{"formula": "Hf3NbCo8", "sg": "#160", "case": "neutral antisite Co on the Hf sublattice (next to 12 Co, 3 Hf and 1 Nb), supercell of 36 atoms", "xc": "r2SCAN+rVV10", "DOS within ~0.4 eV of E_F [states/eV per atom]": 0.945, "spin polarization ratio near the Fermi energy [%]": -22.92, "net spin magnetization integrated over the cell [μB]": 28.85, "maximum site-projected spin moment [μB]": 1.732}
{"formula": "(001)-oriented VNiGe surface", "sg": "#11", "case": "20.1 Å thick", "xc": "DFT (PBEsol)", "DOS within ~0.2 eV of E_F [states/eV per atom]": 0.709}